| crystal | symmetry | system | theory | result |
|---|---|---|---|---|
| yttrium copper oxide YCu3O4 | Pm-3n, No. 223 | F substitutional on O (F_O), 1 of 16 replaced | HISS | mean density of states in a window of roughly ±0.4 eV centred on EF 0.254 states/eV per atom |
| intermetallic FeCo2 | R3m, No. 160 | - | HSE06 | mean density of states in a window of roughly ±0.4 eV centred on EF 0.320 states/eV per atom; spin polarisation in the vicinity of the Fermi level -39.94 %; largest single-site spin moment (m_max) 3.257 Bohr magnetons |
| intermetallic ScZr3Rh12 | P4/mmm, No. 123 | neutral Rh vacancy (V_Rh) (site 1 of 5), 32-atom supercell | r²SCAN+D3(BJ) | mean density of states in a window of roughly ±0.4 eV centred on EF 0.839 states/eV per atom |
| barium copper oxide Ba2CuO3 | Immm, No. 71 | - | PBEsol | mean density of states in a window of roughly ±0.4 eV centred on EF 0.128 states/eV per atom |
| Al2In2N3P | Pm, No. 6 | neutral In-on-P antisite (In_P), 32-atom supercell | HSE06 | mean density of states in a window of roughly ±0.4 eV centred on EF 0.035 states/eV per atom |
| yttrium silicide Y4Si3 | I-43d, No. 220 | neutral Y vacancy (V_Y), 28-atom supercell | HSEsol | mean density of states in a window of roughly ±0.4 eV centred on EF 0.379 states/eV per atom |
| barium calcium antimonide BaCaSb | P4/nmm, No. 129 | - | AM05 | mean density of states in a window of roughly ±0.4 eV centred on EF 1.183 states/eV per atom |
| niobium tungsten molybdenum sulfide NbW2MoS8 | Imm2, No. 44 | neutral Mo-on-W antisite (Mo_W), 24-atom supercell | HSE06+D3(BJ) | mean density of states in a window of roughly ±0.4 eV centred on EF 0.206 states/eV per atom |
| intermetallic BaAg3Sn | I4mm, No. 107 | - | rMS-RPBEl | mean density of states in a window of roughly ±0.4 eV centred on EF 0.415 states/eV per atom |
| Ti12In3Sn | Pmmm | Cd substituting for In (site 1 of 2), 1 in 6 | SG4 | mean density of states in a window of roughly ±0.4 eV centred on EF 1.446 states/eV per atom |
| magnesium copper phosphide MgCu4P2 | C2/m, No. 12 | - | SOGGA | mean density of states in a window of roughly ±0.4 eV centred on EF 0.157 states/eV per atom |
| TiNbMo2Al12 | I4/mmm | - | HISS | mean density of states in a window of roughly ±0.4 eV centred on EF 0.215 states/eV per atom |
| AlGaNAs | P2221, No. 17 | Sb substitutional on As (Sb_As), 1 of 8 replaced | HSE06 | mean density of states in a window of roughly ±0.4 eV centred on EF 0.117 states/eV per atom |
| intermetallic Pd2In3 | P-3m1, No. 164 | - | BEEF-vdW | mean density of states in a window of roughly ±0.4 eV centred on EF 0.283 states/eV per atom |
| Ti2PdSi2 | P4/mbm | - | LDA | mean density of states in a window of roughly ±0.4 eV centred on EF 0.607 states/eV per atom |
| intermetallic VCr5 | Cmmm, No. 65 | neutral Cr vacancy (Vac_Cr) (next to 4 Cr and 4 V), 24-atom supercell | LAK | mean density of states in a window of roughly ±0.4 eV centred on EF 0.653 states/eV per atom |